- Mg3Au12Ga [P4/mmm]: r2SCAN density of states at the Fermi level with spin-orbit coupling 0.32 per eV per atom
- BaCa3S4 [P63/mmc]: r²SCAN + spin-orbit coupling VB spin splitting 0.00 meV, VB spin-splitting coefficient α 0.00 eV Å, spin-splitting energy ΔE (CB) 0.00 meV, SOC-induced spin-splitting parameter α (conduction band) 0.00 eV Å